We ran GGA-PBEsol on BaSrC4N4S4 (#5) and found that its average distance from Ba to its 4 nearest neighbors is 2.799 Å and its average distance from Sr to its 4 nearest neighbors is 2.630 Å.
When BaPbTiSnO6 (#44) is calculated with GGA-PBE, the average distance from Ba to its 4 nearest neighbors is 2.752 Å.